formula, symmetry, system, theory, remark, surface energy per unit area [J/m^2]
ZnCaAs(010) slab, C2/m, 12.6 Å film, HISS, doubtful: it includes the strain energy of another functional's geometry, 0.66
ε-Fe3Ge(10-10) slab, -, 4.4 Å film, r2SCAN meta-GGA, doubtful: it includes the strain energy of another functional's geometry, 1.39
AcAt3, P63/m, "(0001) surface, 9.8 Å film", r2SCAN meta-GGA, -, 0.25
CoMgB(101) slab, P4/nmm, 11.9 Å film, MACE-MPA-0 (machine-learned potential), -, 1.72